When a (11-20)-oriented surface of ordered In0.5Al0.5Sb in P3m1 (8.9 Å film) is calculated with PBE0@PBE, the calculated band gap is 2.2 eV. When a (11-20)-oriented surface of Mg2ZnO3 in P-3m1 (9.0 Å film) is calculated with DFT-HSE06, the calculated band gap is 2.9 eV. When a film with its surfaces parallel to the (001) planes of PdAg2 (about 9 Å thick ({110} on the underlying cubic axes), with Li for the outermost Ag) is calculated with RPBE, the calculated band gap is 0.0 eV. We ran HSE06@PBE on the (11-20) surface of CsBrF6 in R-3 (11.9 Å film) and found that its calculated band gap is 5.2 eV. We ran B3LYP on Ca9Sn2GeO3 in P-3m1 and found that its calculated band gap is 0.9 eV. When α-cristobalite GeO2 in P41212 is calculated with HSE06+D3(BJ), the calculated band gap is 5.4 eV. As measured, GeO2 (rutile, P42/mnm) has a band gap of 4.68 eV. When ZnSnO3 in C2/m is calculated with SCAN, the calculated band gap is 1.9 eV. Experiment gives ZnSnO3 (phase not stated) a band gap of 3.5 eV (1e+20 carriers per cm³). We ran SCAN on NaH4AsO5 in P21/m and found that its calculated band gap is 4.4 eV. When a (11-20)-oriented surface of 2H-SiC (4.6 Å film, hydrogen-capped) is calculated with DFT-PBEsol, the calculated band gap is 3.5 eV. When bulk SiC (2H, P63mc) is measured, the band gap is 3.2 eV. We ran HSE06@PBE on InGa2AlO6 in Cm and found that its calculated band gap is 3.7 eV. When ferroelectric orthorhombic HfO2 is calculated with HSE06@PBE, the calculated band gap is 6.3 eV. Experiment gives HfO2 (monoclinic, P21/c) a band gap of 5.7 eV. When wurtzite MgTe is calculated with HSE06@PBE, the calculated band gap is 3.3 eV. In experiments on it, the band gap is 3.49 eV (β, wurtzite, direct). When a (010)-oriented surface of SnSi2N4 in P21/m (6.1 Å film) is calculated with HSE06@PBE, the calculated band gap is 1.8 eV. We ran PBE+D3 on a 2D form of Bi3SbS3Te3 in Pm (1 layer) and found that its calculated band gap is 0.8 eV. When Ta3MoWC5 in Imm2 is calculated with DFT-r2SCAN, the calculated band gap is 0.0 eV. When a (100)-oriented surface of Cd3STe2 in I-4m2 (9.1 Å film) is calculated with DFT-PBE, the calculated band gap is 1.1 eV. We ran HSE06@PBE on a 2D form of MoTe4Br in P-1 (2 layers) and found that its calculated band gap is 1.4 eV. We ran DFT-PBE on a (010)-oriented surface of Ga3Al3As3Bi2Sb in Cm (19.2 Å film) and found that its calculated band gap is 0.3 eV. When a (100)-oriented surface of ordered Zr0.5Hf0.5O2 in I-4m2 (4.0 Å film) is calculated with DFT-HSE06, the calculated band gap is 6.1 eV. We ran RPBE on YIn2Ga3N6 in P31m and found that its calculated band gap is 1.2 eV. When GeSiO4 in Pc is calculated with HSE06@PBE, the calculated band gap is 6.1 eV. We ran vdW-DF-cx on a film with its surfaces parallel to the (11-20) planes of WN (about 7 Å thick, with Cr for the outermost W) and found that its calculated band gap is 0.0 eV. We ran HSE03 on a (110)-oriented surface of AlN in F-43m (6.2 Å film) and found that its calculated band gap is 3.4 eV. In the lab, bulk AlN (zincblende, F-43m) shows a band gap of 5.4 eV (298 K). When a sheet of SnBiSbTe4 in R3m (1 layer) is calculated with WC, the calculated band gap is 0.7 eV.